First-principles data

r2SCAN run on 4H-SiC (P63mc), Ti on Si's site next to interstitial N, 4H polytype, charge -1, Cs symmetry, local vibrational mode: the 3rd highest of 4, mostly of atoms other than the defect's N finished: harmonic wavenumber = 1015 cm-1, harmonic wavenumber (¹³C in place of ¹²C at a C 1.38 Å from the defect's N) = 986 cm-1
PBEsol at r2SCAN's lattice run on monoclinic ZrO2 (P21/c), C on O's site next to Cl on O's site, charge +3, at a 3-fold site of O, C1 symmetry, local vibrational mode: the only one, mainly a stretch of O-C (remark: its lab check passed, but had no case like this) finished: harmonic wavenumber = 915 cm-1
r2SCAN run on alpha-quartz silicon dioxide, complex formed by Ge on the Si site and C on the Si site, charge 0, C1 symmetry, local vibrational mode: the 5th highest of 5, in a phonon gap (remark: its lab check passed, but had no case like this; may lie within the host's longitudinal optical band) finished: harmonic wavenumber = 908 cm-1, harmonic wavenumber (¹³C in place of ¹²C at the defect's C) = 901 cm-1
PBEsol run on hydroxylated (-111) surface of monoclinic HfO2 with 2.3 terminal OH/nm² and 2.3 bridging OH/nm², band of the antisymmetric Hf-O stretch of O bonded to two Hf (mixed with the antisymmetric Hf-O stretch of O bonded to three Hf; one mode per cell) at the reacting site after the step O-H* + O-HfCl3* → (O)2HfCl2* + HCl (earlier: HfCl4 binds at O-H and loses Cl as HCl), A_cell = 1.3 nm² (remark: such values missed their lab check in r2SCAN+rVV10; the product may have lower forms) finished: harmonic wavenumber = 804 cm-1
rev-vdW-DF2 run on β-Si3N4(0001) with 6.0 NH2/nm² and 6.0 NH/nm², band of the scissor of NH2 bonded to Si (3 modes per cell) at the reacting site after the step N-H* + SiMe3(NMe2) → N-SiMe2(NMe2)* + CH4, A_cell = 1.5 nm² (remark: such values missed their lab check in r2SCAN+rVV10; the product may have lower forms) finished: harmonic wavenumber (intensity-weighted mean) = 1480 cm-1
HSE06 at r2SCAN's lattice run on hafnium orthosilicate (I41/amd), complex formed by an O vacancy and antisite Si on the Hf sublattice, charge +2, Cs symmetry, local vibrational mode: the 2nd highest of 5, mostly of atoms other than the defect's Si, in a phonon gap (remark: its lab check passed, but had no case like this) finished: harmonic wavenumber (96-site cell) = 841 cm-1
r2SCAN run on cubic diamond (carbon), complex formed by H in an interstitial position and interstitial C, charge +1, Cs symmetry, local vibrational mode: the 4th highest of 6 found about its light atoms, a bend or wag of H across its bond to C finished: harmonic wavenumber = 1741 cm-1
r2SCAN+rVV10 run on hydroxylated α-Al2O3(0001), with 15.3 bridging OH per nm², band of the bend of OH bonded to two Al (the highest in wavenumber of 3 such; 6 modes per cell) at the reacting site before the step O-H* + Hf(MeCp)2Me(OMe) → O-Hf(MeCp)2(OMe)* + CH4, 1.4 nm² cell (remark: such values missed their lab check in r2SCAN+rVV10) finished: harmonic wavenumber (intensity-weighted mean) = 927 cm-1, harmonic wavenumber with D in place of H = 697 cm-1
r2SCAN run on wurtzite gallium(III) nitride, complex formed by P on the N site and Ca on the Ga site, charge +1, C1 symmetry, local vibrational mode: the 2nd highest of 3, in a phonon gap (remark: its lab check passed, but had no case like this) finished: harmonic wavenumber = 454 cm-1, harmonic wavenumber (¹⁵N in place of ¹⁴N at an N 1.82 Å from the defect's P) = 444 cm-1
r2SCAN run on diamond cubic silicon, complex formed by O in an interstitial position and a Pt substitutional, charge +1, Cs symmetry, local vibrational mode: the highest of 2, an asymmetric Si-O-Si stretch finished: harmonic wavenumber = 1122 cm-1, harmonic wavenumber (64-site cell, one k-point) = 1124 cm-1, harmonic wavenumber (¹⁸O in place of ¹⁶O at the defect's O) = 1070 cm-1
RPBE at r2SCAN's lattice run on hexagonal La2O3 (P-3m1), interstitial H, charge +1, Cs symmetry, local vibrational mode: the 3rd highest of 3, a bend or wag of H across its bond to O (remark: its lab check passed, but had no case like this; the structure may be metastable in r2SCAN; may lie within the host's longitudinal optical band) finished: harmonic wavenumber = 577 cm-1
PBEsol run on bare Ge(100), with buckled dimers (p(2×2)), band of the Hf-Cl stretch of Cl bonded to Hf (2 modes per cell) at the reacting site after the step HfCl4 → HfCl3* + Cl*, 1.3 nm² cell (remark: the product may have lower forms) finished: harmonic wavenumber (intensity-weighted mean) = 381 cm-1
rev-vdW-DF2 run on H-passivated Si0.5Ge0.5(100)-2×1 surface with one H atom per dimer atom, band of the bend of GeH bonded to three Si (2 modes per cell) at the reacting site after the step Si-H* + MoO2Cl2 → Si-MoO2Cl* + HCl, A_cell = 1.2 nm² (remark: one random arrangement of the alloy; the product may have lower forms) finished: harmonic wavenumber (intensity-weighted mean) = 537 cm-1
r2SCAN run on InGaZnO4 (P2/m), interstitial N, Ga and Zn ordered in rows, charge +3, C1 symmetry, local vibrational mode: the 2nd highest of 3 found about its light atoms, mainly a stretch of O-N (remark: its lab check passed, but had no case like this; further local modes may be missing) finished: harmonic wavenumber = 1205 cm-1, harmonic wavenumber (¹⁵N in place of ¹⁴N at the defect's N) = 1179 cm-1, harmonic wavenumber (¹⁸O in place of ¹⁶O at an O 1.28 Å from the defect's N) = 1183 cm-1
rev-vdW-DF2 run on AlN(10-10) passivated with one NH2 group on every outermost Al and one H atom on every outermost N, band of the scissor of NH2 bonded to Al (6 modes per cell) at the reacting site before the step N-H* + MoO2Cl2 → N-MoO2Cl* + HCl, A_cell = 0.9 nm² finished: harmonic wavenumber (intensity-weighted mean) = 1518 cm-1
r2SCAN run on zinc-blende gallium(III) arsenide (F-43m), complex formed by O on the As site and antisite As on the Ga sublattice, charge -1, Cs symmetry, local vibrational mode: the 2nd highest of 2 (remark: may depend on the cell's size and k-points) finished: harmonic wavenumber = 361 cm-1, harmonic wavenumber (¹⁸O in place of ¹⁶O at the defect's O) = 349 cm-1